orthorhombic Ni$_2$Co$_5$Rh (Pmmn), (100) surface plane, 6.0 Å film by HSE => calculated E$_g$ 0.00 eV
MgCu2SiSSe3 (Cm) by SCAN+rVV10 => calculated E$_g$^dir 1.380 eV
Hf6CN5 (R-3), As substituting for N (site 1 of 3), 1 in 20 by HSE (remark: doubtful: it includes the strain energy of another functional's geometry) => ΔE$_{sub}$ 4.56 eV
tetragonal Sn$_3$Ca$_{12}$SiO$_4$ (P4/mmm) by r²SCAN => E$_f$ -1.77 eV per atom
orthorhombic AuRbK$_2$Br$_2$ (Imm2) by MACE-MPA-0 (machine-learned potential) => modulus of rigidity (Hill average) 6.66 GPa, Young's modulus (Voigt–Reuss–Hill average) 17.13 GPa, energy of mixing ΔE$_{mix}$ (reference states: Rb$_3$AuBr$_2$ and K$_3$AuBr$_2$, both in space group Immm) 2.027 meV atom⁻¹, VRH Poisson's ratio 0.286, longitudinal sound velocity v$_l$ (polycrystalline) 2.465 km s⁻¹, polycrystalline shear wave velocity 1.349 km s⁻¹
Ca2Mg3Ag (P63/mmc), (10-10) surface, 15.8 Å film by LDA => density of states N(E) averaged over approximately E$_F$ ± 0.2 eV 0.749 states/eV per atom
orthorhombic Mo$_3$WSe$_6$Te$_2$ (Imm2), $\mathrm{V_{Se}}^{0}$ (site 2 of 3), 24-atom cell, from the pure elements by HSE (remark: doubtful: it includes the strain energy of another functional's geometry) => defect formation energy 3.39 eV
cubic HfAu$_3$NaTe$_4$ (P-43m), $\mathrm{Hf_{Na}}^{0}$, 36-atom cell, from the pure elements by SCAN+rVV10 (remark: doubtful: it includes the strain energy of another functional's geometry) => defect formation energy 3.86 eV
tetragonal B$_4$Si$_4$Ge$_4$AsP$_3$ (P-4) by PET-OMat-S (machine-learned potential) => C$_{44}$ 94.89 GPa, maximum zone-centre vibrational frequency of the computational cell 731.9 cm⁻¹, energy of mixing ΔE$_{mix}$ (reference states: BSiGeAs and BSiGeP, both in space group P-4) 7.880 meV atom⁻¹, VRH Poisson's ratio 0.197, empirically predicted hardness H$_V$ 11.96 GPa, longitudinal sound velocity v$_l$ (polycrystalline) 7.377 km s⁻¹
rhombohedral NbCrCN (R3m), (11-20) surface plane, 9.2 Å film by r²SCAN (remark: doubtful) => surface energy per unit area 2.82 J m-2
trigonal Mg$_5$CaP$_4$ (P-3m1) by HISS => calculated widest band gap in the vicinity of the Fermi level 2.287 eV, calculated electronic gap between occupied and empty levels 2.287 eV
monoclinic Nb$_3$TaSe$_3$S$_3$ (Pm) by PET-OMat-S (machine-learned potential) => cell volume per atom 19.6 Å3/atom
tetragonal Al$_3$Pd$_2$Nb (P4/mmm), (101) surface plane, 8.5 Å film by r2SCAN+SOC => electron work function 4.37 eV
rhombohedral ordered In$_{0.5}$Al$_{0.5}$N (R3m), $\mathrm{As_{N}}$ (next to 1 Al and 3 In), 1 in 16 by SG4 => ΔE$_{sub}$ 3.74 eV
monoclinic Zn$_4$PdPt (C2/m), (100) surface plane, 16.2 Å film by HSE (remark: doubtful: it includes the strain energy of another functional's geometry) => surface energy per unit area 0.91 J m-2
monoclinic ordered Sc$_{0.125}$In$_{0.875}$N (C2/m), $\mathrm{C_{N}}$ (site 1 of 4), 1 in 16 by Hartree-Fock => maximum spin magnetic moment on a single atom 0.407 Bohr magnetons
monoclinic Ga$_3$P$_2$As (C2/m), $\mathrm{P_{i}}^{0}$, 36-atom cell, from the pure elements by TPSS (remark: doubtful: it includes the strain energy of another functional's geometry) => defect formation energy 2.75 eV
orthorhombic AlNiRuTi (Pmmm), $\mathrm{Au_{Ru}}$, 1 in 8 by r²SCAN => length of lattice vector a 3.045 Å, cell length b 4.161 Å, cell length c 4.237 Å, average distance from the dopant site to its 14 nearest neighbors 2.815 Å, ΔV$_{atom}$/V$_{atom}$ 1.428 %
tetragonal BeGeSb$_2$ (I-42d), (110) surface plane, 6.2 Å film by HSE (remark: doubtful: the run may have ended in a false, metastable or unconverged electronic or spin state) => electron work function 4.94 eV
rhombohedral Sc$_4$SiGe$_3$O$_{14}$ (R-3m) by r²SCAN => E$_f$ -2.96 eV per atom
tetragonal SnZrO$_4$ (I-4m2), (100) surface plane, 9.9 Å film by TASK => EA 2.76 eV
Y2ScIn2 (P4/mbm) by GGA-PBEsol => E$_f$ -0.45 eV per atom
cubic ordered Sn$_{0.5}$Si$_{0.5}$O$_2$ (F-43m) by revPBE0 => calculated E$_g$ 5.74 eV
tetragonal Pd$_2$ZrHfGe$_4$ (P4mm) by r2SCAN+SOC => cell volume per atom 17.2 Å3/atom
tetragonal CoIr$_4$ (I4/m) by GGA-PBEsol => cell volume per atom 13.4 Å3/atom
Sn4Ge6SiC (Cm) by GGA-PBEsol => density of states N(E) averaged over approximately E$_F$ ± 0.4 eV 0.148 states/eV per atom, modulus of rigidity (Hill average) 36.22 GPa, Young's modulus (Voigt–Reuss–Hill average) 91.43 GPa, maximum zone-centre vibrational frequency of the computational cell 562.2 cm⁻¹, energy of mixing ΔE$_{mix}$ (reference states: Sn$_2$Ge$_3$C and Sn$_2$Ge$_3$Si, both in space group Imm2) 7.837 meV atom⁻¹, VRH Poisson's ratio 0.262
Co5Pt6Cu, (010) film, about 11 Å thick ({110} on the underlying tetragonal axes), with Ir for the outermost Co by optB88-vdW => electron work function 5.73 eV
tetragonal InBa$_2$O$_3$Br (P4/nmm), (100) surface plane, 10.6 Å film by r²SCAN => VBM depth below vacuum 4.79 eV
RuCoNi2 (P-6m2), (11-20) surface, 6.4 Å film by BEEF-vdW => net magnetization 0.81 μ_B/atom
tetragonal Cu$_2$Ni$_{12}$PtAl (I4/mmm) by EAM (force field) => polycrystalline shear wave velocity 2.726 km s⁻¹, Debye temperature from elastic wave velocities 403.8 K
trigonal Au$_3$NiKC$_6$N$_6$ (P312), $\mathrm{H_{i}}^{0}$, 34-atom cell, from the pure elements by HSE (remark: doubtful: it includes the strain energy of another functional's geometry) => defect formation energy 1.64 eV
MgNi2Si2 (I4/mmm) by r2SCAN+rVV10 => E$_f$ -0.39 eV per atom